{"compound": "H–N bond cleavage in adsorbed NH on Rh(100), leaving H* and N*", "method": "optB88-vdW//rev-vdW-DF2", "remark": "not checked against measurements", "reaction energy (each species adsorbed separately) [eV]": 0.23}
{"compound": "a-SiOₓ (x = 1.75, Si40O70 model)", "system": "reaction Si-Si + HBr → Si-Br + H-Si of one molecule with one Si-Si bond, on average for 3 bonds taken as representative", "method": "r2SCAN on r2SCAN+rVV10 geometries", "remark": "the same calculation in r2SCAN+rVV10 missed its lab check on reaction energies; the glass is a bond-switching model; many such bonds gave no path", "reaction energy (from the free gas and the empty glass, negative if favourable) [eV]": 1.47}
{"compound": "clean monoclinic HfO2(-111)", "system": "reaction Si2Cl6 → SiCl3* + SiCl3* (dissociative adsorption; SiCl3 = trichlorosilyl), A_cell = 1.31 nm²", "method": "HSE06-D3(BJ)//r2SCAN+rVV10", "remark": "not checked against measurements", "reaction energy (from the separated reactants to the product) [eV]": -0.41, "reaction energy (from the separated reactants to the product, at the best site found) [eV]": -3.39}
{"compound": "Ge(111) surface with each topmost Ge atom bonded to one H atom", "system": "etch step (*Ge)SiHF2 + HF(g) + H2O(g) → *GeH + H2O(g) + SiHF3(g) (HF breaking the last Si-Ge back bond, with H2O as the proton's relay), A_cell = 1.25 nm²", "method": "RPBE//r2SCAN+rVV10", "remark": "not checked against measurements; other bonds change too", "reaction energy (from the separated reactants to the separated products) [eV]": -1.34, "reaction energy (from the separated reactants to the adsorbed products, before desorption) [eV]": -1.21, "desorption energy of both gaseous products [eV]": -0.13}
{"compound": "amorphous Si3N4 with NH2 and NH surface densities of 4.3 and 4.3 nm⁻²", "system": "etch step (*N)SiF3 + HF(g) → *NH + SiF4(g) (HF breaking the last Si-N back bond; once the site has reacted with 2 HF; the site also has a dative bond to *NH2), silicon atom with starting bonds of 1.61, 1.61 and 1.63 Å to fluorine and 1.73 and 2.15 Å to nitrogen, losing the 1.73 Å bond, 1.16 nm² simulation cell", "method": "HSE06-D3(BJ)//r2SCAN+rVV10 with a CCSD(T) cluster correction", "remark": "not checked against measurements; its edge-sharing tetrahedra may be unusually reactive; one patch of a glass that a learned potential made; one site of one small amorphous model; the surface is metastable, as it has a lower form", "reaction energy (from the separated reactants to the separated products) [eV]": -0.52, "reaction energy (from the separated reactants to the adsorbed products, before desorption) [eV]": -1.10, "desorption energy of the gaseous product [eV]": 0.58}
{"compound": "the reaction Mo(CO)5* → Mo(CO)4* + CO* on Mo/Si-terminated tetragonal MoSi2(110)", "method": "r2SCAN+rVV10//rev-vdW-DF2", "remark": "this method puts whole depositions too far uphill; a pose with a barely broken bond is lower; a ligand is bound by another atom than usual", "reaction energy (each species adsorbed separately) [eV]": -1.37}
{"compound": "reaction Cu(hfac)* → Cu* + hfac* on Al/Cu-terminated θ-CuAl2(101)", "system": "hfac: hexafluoroacetylacetonate", "method": "rev-vdW-DF2", "remark": "this method puts whole depositions too far uphill; the surface itself rearranges", "reaction energy (each species adsorbed separately) [eV]": -0.09}
{"compound": "TiF4* + SiI3* → TiF3* + SiFI3* on the Si-terminated C49-TiSi2(021) surface, Miller indices referred to axes a < c < b", "method": "r2SCAN+rVV10//rev-vdW-DF2", "remark": "this method puts whole depositions too far uphill; the surface itself rearranges; an adsorbate has partly split", "reaction energy (each species adsorbed separately) [eV]": -0.10}
{"compound": "the reaction Mo(NH3)(PF3)2* → Mo(PF3)2* + NH3* on Mo/N-terminated β-Mo2N(001)", "method": "RPBE//rev-vdW-DF2", "remark": "this method puts whole depositions too far uphill; the program warned about an electronic state", "reaction energy (each species adsorbed separately) [eV]": -0.08}
{"compound": "α-cristobalite SiO2(101) with 4.9 single silanols per nm²", "system": "reaction O-Co(C5H5)* + N2H4 → O-Co(NHNH2)* + CpH (co-reactant's ligand exchange; following O-H* + CoCp2 → O-Co(C5H5)* + CpH; the grafted Co is bonded to one O and one OH of the surface), 1.63 nm² cell", "method": "rev-vdW-DF2//r2SCAN+rVV10", "remark": "not checked against measurements; its electronic state is in doubt; other bonds change too; the reference surface isn't in its lowest form", "reaction energy (from the separated reactants to the separated products) [eV]": 0.71, "desorption energy of the gaseous product [eV]": 1.67}
{"compound": "Ta(110) with 3.3 F per nm² on its terrace", "system": "etch step *TaOF + *F → TaOF2(g) (the Ta is an adatom, and takes F from the terrace), 1.23 nm² cell", "method": "RPBE//r2SCAN+rVV10", "remark": "not checked against measurements; the open-shell product is less sure", "reaction energy (to the separated products) [eV]": 3.52, "desorption energy of the gaseous product (from its lowest adsorbed form found) [eV]": 3.35}
{"compound": "reaction Zr(CH3O)(MeCp)2(CH3)* + H* → Zr(CH3O)(MeCp)(CH3)* + MeCpH* on Si-terminated ZrSi2(021) (axes c < a < b)", "system": "MeCpH: 1-methylcyclopentadiene", "method": "RPBE//rev-vdW-DF2", "remark": "this method puts whole depositions too far uphill", "reaction energy (each species adsorbed separately) [eV]": 0.47}
{"compound": "a-GeSe", "system": "reaction Ge-Ge + H2S → Ge-SH + H-Ge of one molecule with one Ge-Ge bond, at one 2.6 Å Ge–Ge bond selected for a low-lying TS, attacked centre linked to 2 Se and 1 Ge, leaving centre to 2 Se and 2 Ge with its back bonds at 103°, 110° and 127° to that bond", "method": "r2SCAN+rVV10", "remark": "this method missed its lab check on reaction energies; a learned potential made the glass; other bonds change too; includes a lasting rearrangement of the glass", "reaction energy (from the free gas and the empty glass, negative if favourable) [eV]": 0.51}
{"compound": "bond-breaking step that turns adsorbed AlCl4 into adsorbed AlCl3 plus chlorine adatom on Al/Ru-terminated RuAl(110)", "method": "optB88-vdW//rev-vdW-DF2", "remark": "this method puts whole depositions too far uphill", "reaction energy (each species adsorbed separately) [eV]": -0.45}
{"compound": "reaction Al(CH3CH(CH2)CH3)2* + Ni(tmeda)Cl2* → Al(CH3CH(CH2)CH3)2Cl* + Ni(tmeda)Cl* on Al-terminated Ni2Al3(10-11)", "system": "tmeda: tetramethylethylenediamine", "method": "rev-vdW-DF2", "remark": "this method puts whole depositions too far uphill", "reaction energy (each species adsorbed separately) [eV]": -0.43}
{"compound": "amorphous InGaZnO4", "system": "reaction In-O + H2S → In-SH + H-O of one molecule with one In-O bond, at one 2.19 Å bond picked as typical, with the attacked In bonded to 6 O, and the leaving O to 4 In at angles of 108°, 112° and 139° to the bond", "method": "r2SCAN+rVV10", "remark": "this method missed its lab check on reaction energies; a learned potential made the glass; other bonds change too; the search is unsure in glasses with a metal; the attacked bond doesn't fully break", "reaction energy (from the free gas and the empty glass, negative if favourable) [eV]": 2.11}
{"compound": "loss of the N(CH3)2 ligand from Al(N(CH3)2)Cl2* to form AlCl2* and N(CH3)2* on the Al-terminated (100) surface of NiAl", "method": "RPBE//rev-vdW-DF2", "remark": "this method puts whole depositions too far uphill", "reaction energy (each species adsorbed separately) [eV]": 0.13}
{"compound": "the reaction HCOOH* + F* → HCOO* + HF* on Pt(111)", "method": "rev-vdW-DF2", "remark": "not checked against measurements", "reaction energy (each species adsorbed separately) [eV]": -0.60}
{"compound": "reaction CH3* → CH2* + H* on Si-terminated NiSi2(111) precovered with 3.5 CH3 per nm²", "system": "slab cell with a surface area of 1.15 nm²", "method": "rev-vdW-DF2", "remark": "not checked against measurements", "reaction energy (each species adsorbed separately) [eV]": 0.87}
{"compound": "Ru(10-10) with 1.1×10¹⁴ Cl/cm² on its terrace", "system": "etch step *RuCl + *Cl → RuCl2(g) (the Ru is an adatom, and takes Cl from the terrace), 0.92 nm² slab cell", "method": "r2SCAN+rVV10", "remark": "not checked against measurements; r2SCAN+rVV10's magnetism here may be an artefact", "reaction energy (to the adsorbed products, before desorption) [eV]": 0.29, "reaction energy (to the adsorbed product in its lowest form found) [eV]": -0.05}
{"compound": "splitting of H2O* into OH* and H* on Si-terminated RhSi(011) in the MnP structure type, indexed with b < a < c, precovered by 12.6 Si per square nanometre", "system": "slab cell with a surface area of 1.58 nm²", "method": "r2SCAN+rVV10//rev-vdW-DF2", "remark": "not checked against measurements; the surface itself rearranges; the layer rearranges into a higher form than its reference, and a lower one may exist; the search may have missed a lower arrangement of the layer", "reaction energy (each species adsorbed separately) [eV]": -1.18}
{"compound": "reaction of cyclopentadienylzirconium trichloride (ZrCpCl3*) with Al(CH3)2Cl* to ZrCpCl2* + Al(CH3)2Cl2* on Al-terminated D0_23 ZrAl3(110)", "method": "r2SCAN+rVV10//rev-vdW-DF2", "remark": "this method puts whole depositions too far uphill", "reaction energy (each species adsorbed separately) [eV]": -0.04}
{"compound": "OH- and H-covered (10-10) face of AlN (one OH on each topmost aluminum, one H on each topmost nitrogen)", "system": "etch step *Al + *NH + HF(g) + HF(g) → *Al-F + *NH-H + HF(g) (HF splitting its H-F bond over Al and NH, with a second HF as the proton's relay), A_cell = 0.93 nm²", "method": "r2SCAN+rVV10", "remark": "not checked against measurements; other bonds change too; the surface is metastable, as it has a lower form", "reaction energy (from the separated reactants to the separated products) [eV]": -0.18, "reaction energy (from the separated reactants to the adsorbed products, before desorption) [eV]": -0.92, "desorption energy of the gaseous product [eV]": 0.74}
{"compound": "bond-breaking step that turns adsorbed CH3CH2CCHCHCHCH into adsorbed CH3CH2CCHCCHCH plus hydrogen adatom on Co/Si-terminated CoSi2(110)", "method": "rev-vdW-DF2", "remark": "not checked against measurements", "reaction energy (each species adsorbed separately) [eV]": -0.73}
{"compound": "the reaction HCHO* → CH2* + O* on Mo(110) precovered with 8.9 Cl per nm²", "system": "1.12 nm² cell", "method": "r2SCAN+rVV10//rev-vdW-DF2", "remark": "not checked against measurements; the layer rearranges into a higher form than its reference, and a lower one may exist", "reaction energy (each species adsorbed separately) [eV]": -1.63}
{"compound": "a-In2O3", "system": "reaction In-O + HBr → In-Br + H-O of one molecule with one In-O bond, lowest value found among bonds of this type", "method": "rev-vdW-DF2 on r2SCAN+rVV10 geometries", "remark": "the same calculation in r2SCAN+rVV10 missed its lab check on reaction energies; a learned potential made the glass; the search is unsure in glasses with a metal; the attacked bond doesn't fully break", "reaction energy (from the free gas and the empty glass, negative if favourable) [eV]": 0.12}
{"compound": "a-La2Si2O7", "system": "reaction La-O + H2S → La-SH + H-O of one molecule with one La-O bond, one La–O bond (2.41 Å, chosen for a low saddle-point energy), La under attack 7-fold coordinated by O, leaving O shared by 1 Si and 2 La at 97° and 121° to the bond", "method": "r2SCAN+rVV10", "remark": "this method missed its lab check on reaction energies; a learned potential made the glass; other bonds change too; the search is unsure in glasses with a metal; the attacked bond doesn't fully break", "reaction energy (from the free gas and the empty glass, negative if favourable) [eV]": -0.76}
{"compound": "otherwise clean GaSb(110) surface", "system": "reaction Ga(C2H5)2* → GaC2H5* + H* + C2H4(g) (β-hydride elimination; the group's β H atom goes to a surface Ga atom that is three or more bonds from its site) at two bonded surface atoms (Ga-H and Sb-Ga(C2H5)2), in-plane supercell area 1.58 nm²", "method": "ωB97M-V//r2SCAN+rVV10", "remark": "not checked against measurements", "reaction energy (to the separated products) [eV]": 1.58, "reaction energy (to the adsorbed products, before desorption) [eV]": 0.95, "desorption energy of the gaseous product [eV]": 0.63}
{"compound": "the reaction TaH2Cp2* → TaH2(Cp)* + (Cp)* on N-terminated ε-TaN(10-11)", "method": "optB88-vdW//rev-vdW-DF2", "remark": "this method puts whole depositions too far uphill; an adsorbate's ring lies on the surface, and has nearly left its metal", "reaction energy (each species adsorbed separately) [eV]": -1.29}
{"compound": "Re(0001) with 3.8 Cl per nm² on its terrace", "system": "etch step *ReCl2 + *Cl → ReCl3(g) (the Re is an adatom, and takes Cl from the terrace), 1.05 nm² cell", "method": "r2SCAN+rVV10", "remark": "not checked against measurements", "reaction energy (to the adsorbed products, before desorption) [eV]": 0.87}
{"compound": "LiF(100)", "system": "ligand transfer F* + Hhfac → hfac* + HF, which hands hfac to a top Li atom (originally bonded to 5 F), 1.18 nm² slab cell", "method": "rev-vdW-DF2//r2SCAN+rVV10", "remark": "not checked against measurements; the product has a lower form", "reaction energy (from the separated reactants to the separated products) [eV]": 1.17}
{"compound": "Si28B6P4O75 model of BPSG with three B and two P for every 14 Si", "system": "reaction Si-O + H2S → Si-SH + H-O of one molecule with one Si-O bond, one site selected for a low-lying product, d(Si–O) = 1.6 Å, ∠Si–O–B = 140°, attacked Si with 4 O neighbors, leaving O with 1 B and 1 Si", "method": "r2SCAN+rVV10", "remark": "this method missed its lab check on reaction energies; the glass is a bond-switching model", "reaction energy (from the free gas and the empty glass, negative if favourable) [eV]": 0.06}